Computed values

r2SCAN+rVV10 run on hydroxylated hexagonal La2O3(0001), with 10.0 OH per nm², reaction O-H* + O-La(C5H5)2* → (O)2La(C5H5)* + CpH (later ligand exchange; following O-H* + LaCp3 → O-La(C5H5)2* + CpH; the grafted La is bonded to one O and two OH of the surface), 1.20 nm² cell (remark: not checked against measurements) finished: reaction energy ΔE_r to the isolated products = 1.81 eV, reaction energy to separated products at the most favourable site found = 1.75 eV, reaction energy with products still adsorbed = 1.05 eV, desorption energy of the gas-phase product = 0.76 eV
r2SCAN+rVV10//rev-vdW-DF2 run on the reaction SiF2I* → SiFI* + F* on Co/Si-terminated CoSi2(110) (remark: not checked against measurements) finished: surface reaction energy ΔE, each adsorbate in its own cell = 0.55 eV
optB88-vdW//rev-vdW-DF2 run on reaction W(C6H6)2* + O* → W(C6H6)* + cyclo[CH(O)CHCHCHCHCH]* on W(110) (remark: this method puts whole depositions too far uphill; an adsorbate's ring lies on the surface, and has nearly left its metal) finished: surface reaction energy ΔE, each adsorbate in its own cell = -2.31 eV
optB88-vdW//rev-vdW-DF2 run on MoSi2(110) surface step CH2CCH2(a) → CH2CCH(a) + H(a) (tetragonal phase, Mo/Si-terminated) (remark: not checked against measurements) finished: surface reaction energy ΔE, each adsorbate in its own cell = 0.12 eV
r2SCAN+rVV10//rev-vdW-DF2 run on reaction HfCp2* + H* → Hf(Cp)* + CpH* on Hf/N-terminated HfN(100) (remark: this method puts whole depositions too far uphill) finished: surface reaction energy ΔE, each adsorbate in its own cell = 0.76 eV
rev-vdW-DF2 run on the reaction Ni(dmap)2* → Ni(CH3N(CH3)CH2C(CH3)O)(dmap)* + H* on Ni/Si-terminated NiSi(111), dmap: 1-dimethylamino-2-propoxide (remark: this method puts whole depositions too far uphill) finished: surface reaction energy ΔE, each adsorbate in its own cell = 0.36 eV
r2SCAN+rVV10//rev-vdW-DF2 run on H loss from adsorbed CH3CH2OH to give CH2CH2OH* and H* on Ru(0001) after preadsorption of 1.9 C5H5 per nm², 1.59 nm² cell (remark: not checked against measurements) finished: surface reaction energy ΔE, each adsorbate in its own cell = -0.35 eV
optB88-vdW//rev-vdW-DF2 run on elementary step CH3C(O)2CHC(O)O* + * → CH3C(O)2CHCO* + O* on Rh(100) (remark: not checked against measurements) finished: surface reaction energy ΔE, each adsorbate in its own cell = -0.11 eV